| compound | space group | method | remark | result |
|---|---|---|---|---|
| C14H12FeN2O6 | C2/c | r²SCAN+rVV10 | - | mean Bader atomic volume of nitrogen 13.1 Å³; mean Bader atomic volume of hydrogen 5.7 Å³; mean Bader atomic volume of iron 9.4 Å³; mean Bader atomic volume of carbon 9.0 Å³; mean Bader atomic volume of oxygen 14.3 Å³ |
| Sc3RuGaAl2Ge2 | Amm2, orthorhombic | r²SCAN | - | worst-axis resistivity scaling figure of merit ρ_0 × λ 58.4 ×10⁻¹⁶ Ω m² |
| La2Rh4InGa3 | P-4m2, tetragonal | r²SCAN | - | electric field gradient (EFG) V_zz at lanthanum nuclei 2.02 ×10²¹ V/m²; quadrupole asymmetry parameter for lanthanum 0.03; absolute value of the nuclear quadrupole coupling constant of lanthanum 10.1 MHz; La NQR frequency ν_NQR (highest line) 2.16 MHz; electric field gradient (EFG) V_zz at indium nuclei -3.37 ×10²¹ V/m²; quadrupole asymmetry parameter for indium 0.00 |
| LaCeO2Br2 | P4mm, tetragonal | r²SCAN+rVV10 shifted to the HSE06 gap | - | threshold energy for direct absorption of 1 per micrometer 4.63 eV; computed excess of the optical onset over the energy gap 1.09 eV; threshold energy for direct absorption of 10 per micrometer 7.20 eV; direct contribution to the absorption coefficient at 589 nm 0.00 per μm; ideal PCE at 0.5 μm absorber thickness (direct transitions only) 0.2 % |
| C28H12F2I2N4S12 | P-1, triclinic | r²SCAN+rVV10 | - | 2p-projected local density of states at the Fermi level per eV per carbon atom 0.092; 1s-projected local density of states at the Fermi level per eV per hydrogen atom 0.001; 2p-projected local density of states at the Fermi level per eV per nitrogen atom 0.13; 3p-projected local density of states at the Fermi level per eV per sulfur atom 0.21; 5p-projected local density of states at the Fermi level per eV per iodine atom 0.034; 2p-projected local density of states at the Fermi level per eV per fluorine atom 0.021 |
| TlBS2 | R-3m, rhombohedral | r²SCAN shifted to the HSE06 gap | - | computed excess of the optical onset over the energy gap 0.17 eV; threshold energy for direct absorption of 10 per micrometer 2.98 eV; direct contribution to the absorption coefficient at 589 nm 0.00 per μm; ideal PCE at 0.5 μm absorber thickness (direct transitions only) 8.6 % |
| Ba2CuIr3O12 | P-1, triclinic | r²SCAN+U | - | local magnetic moment on Cu -0.11 μB |
| Hf2Pd9Ga | P4/mmm, tetragonal | r²SCAN | - | incompressibility 186 GPa |
| BaAg3Te3 | P6_3/m, hexagonal | r²SCAN+rVV10 | - | DOS at E_F with SOC 0.50 per eV per atom |
| Ti2Co3Ga2 | R-3m, rhombohedral | r²SCAN | - | shortest Co–Ga bond length 2.42 Å; shortest Ti–Co bond length 2.42 Å |
| Pd2Bi | I4/mmm, tetragonal | r²SCAN | - | formation energy -0.23 eV atom⁻¹ |
| InNF | C2/m | r²SCAN+rVV10 | elastically unstable | elastic stiffness C46 0.6 GPa |
| AuAsSe | P2_1/c, monoclinic | r²SCAN+rVV10 | - | volume per atom 23.4 Å^3/atom |
| La10GaSi5 | C2 | r²SCAN | - | formation energy -0.66 eV atom⁻¹ |
| Ba6ZnN2 | C2/m, monoclinic | r²SCAN+rVV10 | - | formation energy -0.38 eV atom⁻¹ |
| TaRh2Zn | Fm-3m, cubic | r²SCAN | - | 5d-projected local density of states at the Fermi level per eV per tantalum atom 0.80; 4d-projected local density of states at the Fermi level per eV per rhodium atom 0.70; 3d-projected local density of states at the Fermi level per eV per zinc atom 0.007 |
| Fe7CoN2 | Fm-3m, cubic | r²SCAN | - | reflectance trough wavelength 400 nm; reflectivity at the bottom of the spectral dip 43 % |
| Ca6P2NCl3 | C2/m | r²SCAN | - | conduction-band effective mass at 8° from [10−1] 0.49 m₀; conduction-band effective mass at 7° from [101] 0.68 m₀; m_e* along b 0.72 m₀ |
| C14H9BrOS | P2_1, monoclinic | r²SCAN+rVV10 | - | pressure coefficient of the band gap dE_g/dP -107 meV/GPa; computed hydrostatic deformation potential of the gap (dE_g/dlnV) 1.39 eV; computed change in the smallest direct energy gap per unit volumetric strain 1.50 eV; incompressibility K 12.9 GPa |
| CrFe2PtN | P4/mmm | r²SCAN | - | N 2p electron count per atom (filled states) 4.3; N 2p-band center vs. E_F (occupied states) -6.39 eV |
| Ac2(CN2)NI | Cmmm | r²SCAN | - | N 2p electron count per atom (filled states) 3.8; VBM-referenced center of mass of the occupied N 2p partial DOS -3.00 eV; I 5p electron count per atom (filled states) 5.1; VBM-referenced center of mass of the occupied I 5p partial DOS -3.15 eV |
| BaTa2O6 | C2/m, monoclinic | r²SCAN | - | volume per atom 15.7 Å^3/atom |
| CaAgAl6 | P4/mmm, tetragonal | r²SCAN | - | elastic stiffness C11 123 GPa; elastic stiffness C12 25.0 GPa; elastic stiffness C13 60.7 GPa; elastic stiffness C33 120 GPa; elastic stiffness C44 52.2 GPa; elastic stiffness C66 31.3 GPa |
| VFe3Ni4 | I4/mmm, tetragonal | r²SCAN | - | 3d-projected local density of states at the Fermi level per eV per vanadium atom 0.73; 3d-projected local density of states at the Fermi level per eV per iron atom 0.47; 3d-projected local density of states at the Fermi level per eV per nickel atom 0.31 |